Calculated properties

[r²SCAN+rVV10] orthorhombic GaRb₂CsAs₂ (Ibam): me* (DOS) = 0.18 m_0, effective density of states for electrons at T = 300 K = 1.9e+18 per cm³, E_CB2 − E_CB1 = 1.21 eV, effective mass of holes = 1.6 m_0, hole DOS mass mdh = 2.2 m_0, NV (300 K) = 8.4e+19 per cm³
[r²SCAN+rVV10] I-copper(I) tetrathiomolybdate (I4̄2m): me* (DOS) = 1.9 m_0, effective density of states for electrons at T = 300 K = 6.3e+19 per cm³, E_CB2 − E_CB1 = 0.06 eV, effective mass of holes = 1.2 m_0, hole DOS mass mdh = 1.8 m_0, NV (300 K) = 6.2e+19 per cm³
[r²SCAN] rhombohedral ordered NaMg₀.₅Cd₀.₅Cl₃ (R3): me* (DOS) = 0.52 m_0, effective density of states for electrons at T = 300 K = 9.5e+18 per cm³, E_CB2 − E_CB1 = 2.82 eV, effective mass of holes = 4.7 m_0, hole DOS mass mdh = 10 m_0, NV (300 K) = 8.5e+20 per cm³
[r²SCAN+rVV10] orthorhombic AuLaBaTe₂S (Cmcm): me* (DOS) = 0.66 m_0, effective density of states for electrons at T = 300 K = 1.3e+19 per cm³, E_CB2 − E_CB1 = 0.00 eV, effective mass of holes = 0.53 m_0, hole DOS mass mdh = 0.65 m_0, NV (300 K) = 1.3e+19 per cm³
[r²SCAN+U] rhombohedral MnRbP₃O₉ (R3): me* (DOS) = 0.55 m_0, effective density of states for electrons at T = 300 K = 1e+19 per cm³, separation between the lowest conduction band and the next one of the same spin = 1.11 eV, effective mass of holes = 29 m_0, hole DOS mass mdh = 17 m_0, NV (300 K) = 1.7e+21 per cm³
[r²SCAN+U] orthorhombic CoEr₂BaO₅ (Pnma): me* (DOS) = 5.1 m_0, effective density of states for electrons at T = 300 K = 2.9e+20 per cm³, separation between the lowest conduction band and the next one of the same spin = 0.00 eV, effective mass of holes = 41 m_0, hole DOS mass mdh = 20 m_0, NV (300 K) = 2.2e+21 per cm³
[r²SCAN+rVV10] orthorhombic RhRb₂Se₂ (Immm): me* (DOS) = 2.5 m_0, effective density of states for electrons at T = 300 K = 1e+20 per cm³, separation between the lowest conduction band and the next one of the same spin = 0.11 eV, effective mass of holes = 2.7 m_0, hole DOS mass mdh = 6.6 m_0, NV (300 K) = 4.2e+20 per cm³
[r²SCAN] tetragonal Y₂Ce₄O₁₁ (P4̄m2): me* (DOS) = 15 m_0, effective density of states for electrons at T = 300 K = 1.5e+21 per cm³, E_CB2 − E_CB1 = 0.00 eV, effective mass of holes = 2.5 m_0, hole DOS mass mdh = 6.4 m_0, NV (300 K) = 4e+20 per cm³
[r²SCAN] orthorhombic ThV₂O₉Se (Pbcm): me* (DOS) = 7.7 m_0, effective density of states for electrons at T = 300 K = 5.4e+20 per cm³, E_CB2 − E_CB1 = 0.00 eV, effective mass of holes = 12 m_0, hole DOS mass mdh = 14 m_0, NV (300 K) = 1.4e+21 per cm³
[r²SCAN] LiCrSnS4 (Imma): me* (DOS) = 0.49 m_0, effective density of states for electrons at T = 300 K = 8.6e+18 per cm³, separation between the lowest conduction band and the next one of the same spin = 0.14 eV, effective mass of holes = 2.7 m_0, hole DOS mass mdh = 4.2 m_0, NV (300 K) = 2.2e+20 per cm³
[r²SCAN] TlMgIO6 (P312): me* (DOS) = 0.24 m_0, effective density of states for electrons at T = 300 K = 2.9e+18 per cm³, E_CB2 − E_CB1 = 4.78 eV, effective mass of holes = 5.8 m_0, hole DOS mass mdh = 19 m_0, NV (300 K) = 2e+21 per cm³
[r²SCAN+rVV10] monoclinic NpThCa₂As₄ (P2/m): me* (DOS) = 5.9 m_0, effective density of states for electrons at T = 300 K = 3.6e+20 per cm³, separation between the lowest conduction band and the next one of the same spin = 0.00 eV, effective mass of holes = 0.65 m_0, hole DOS mass mdh = 0.71 m_0, NV (300 K) = 1.5e+19 per cm³
[r²SCAN+rVV10] tetragonal Al₅AgTe₈ (P4̄2m): me* (DOS) = 0.92 m_0, effective density of states for electrons at T = 300 K = 2.2e+19 per cm³, E_CB2 − E_CB1 = 0.00 eV, effective mass of holes = 0.77 m_0, hole DOS mass mdh = 2.8 m_0, NV (300 K) = 1.2e+20 per cm³
[r²SCAN+rVV10] monoclinic C₁₀H₁₆Ga₂ (P2₁/c): me* (DOS) = 2.0 m_0, effective density of states for electrons at T = 300 K = 6.8e+19 per cm³, E_CB2 − E_CB1 = 0.00 eV, effective mass of holes = 4.2 m_0, hole DOS mass mdh = 7.9 m_0, NV (300 K) = 5.6e+20 per cm³
[r²SCAN+rVV10] monoclinic C₂H₄N₁₂ (P2₁/c): me* (DOS) = 11 m_0, effective density of states for electrons at T = 300 K = 8.8e+20 per cm³, E_CB2 − E_CB1 = 0.00 eV, effective mass of holes = 19 m_0, hole DOS mass mdh = 22 m_0, NV (300 K) = 2.6e+21 per cm³
[r²SCAN+rVV10] monoclinic Bi₃LaSe₆ (P2₁/m): me* (DOS) = 1.1 m_0, effective density of states for electrons at T = 300 K = 3.1e+19 per cm³, E_CB2 − E_CB1 = 0.13 eV, effective mass of holes = 1.1 m_0, hole DOS mass mdh = 1.4 m_0, NV (300 K) = 4.1e+19 per cm³